First-principles data

4H-SiC (space group P63mc), Mo on Si's site, 4H polytype, charge -1, spin 3/2, on the quasi-cubic site of Si, about Cs symmetry, nucleus: Si with 4 C at 1.85 to 1.89 Å, 3.11 Å from the atom with the most spin, mean of 2 alike by HSE06 (remark: the isotropic part lacks core polarization) -> isotropic part of the ²⁹Si hyperfine tensor -26.5 MHz, ²⁹Si dipolar hyperfine coupling T (A∥ = a_iso + 2T) -1.03 MHz